We ran r²SCAN on Bi(SeO3)Cl (P212121) (remark: signs depend on the cell's orientation) and found that its ionic Pockels tensor component r52^ion is 3.51 pm/V, its ionic Pockels tensor component r63^ion is 2.57 pm/V and its ionic Pockels tensor component r41^ion is 1.76 pm/V.
We ran r²SCAN on CaAu2F8 (I422) (remark: signs depend on the cell's orientation) and found that its ionic Pockels tensor component r41^ion is -0.73 pm/V.